crystal & space group & case & functional & remark & result \\
\hline
Zn$_{2}$CdMgTe$_{4}$ & Pm & - & SevenNet-l3i5 (machine-learned potential) & - & bulk modulus B 39 GPa \\
ordered CoSe$_{1.25}$S$_{0.75}$ & R3 & - & r2SCAN & - & computed band-gap energy 0.0 eV \\
Cr2Co3Ni3 & Fmmm & - & PET-OMat-S (machine-learned potential) & - & bulk modulus B 172 GPa \\
CrMo$_{2}$TaN$_{2}$ & P4mm & neutral missing Cr atom, 24 atoms per supercell, pure elements as reference & PET-OMat-S (machine-learned potential) & - & formation energy 0.6 eV \\
MnScLi$_{2}$S$_{4}$ & P2/m & substitutional Ti on the Sc site, sublattice concentration 1/4 & PBEsol & - & density of states N(E) averaged over approximately E$_{F}$ ± 0.4 eV 0.305 states/eV per atom; spin polarization near the Fermi level 50.24 %; total magnetization of the cell 16.91 μ_B; largest single-site spin moment (m$_{max}$) 3.722 μ_B \\
A15 Mo3Pt & Pm-3n & - & r2SCAN & - & density of states N(E) averaged over approximately E$_{F}$ ± 0.4 eV 0.984 states/eV per atom \\
WBaN$_{3}$ & P1 & substitutional C on the N site (site 5 of 6), sublattice concentration 1/18 & r2SCAN & - & energy of substitution 1.2 eV \\
ordered Hf$_{0.5}$Ti$_{0.5}$Te$_{2}$ & P2/m & sheet, 2 monolayers & optB86b-vdW & - & density of states N(E) averaged over approximately E$_{F}$ ± 0.2 eV 0.325 states/eV per atom \\
AuAsS$_{4}$ & P-1 & neutral missing S atom (site 2 of 4), simulation box of 36 atoms & HSE06+D3(BJ) & - & computed largest gap near E$_{F}$ 1.684 eV; computed energy separation between the highest filled and lowest empty states 1.684 eV \\
Al$_{2}$CS & I-42d & - & WC & doubtful & orientationally averaged effective hole mass (harmonic average) 0.489 m_0 \\
SiTe & - & sheet & mTASK & - & E$_{vac}$ − E$_{VBM}$ 4.6 eV \\
AlIn$_{3}$Sc$_{4}$N$_{8}$ & Pm & neutral N self-interstitial, simulation box of 32 atoms & HSE06 & - & computed largest gap near E$_{F}$ 0.877 eV; computed energy separation between the highest filled and lowest empty states 0.000 eV \\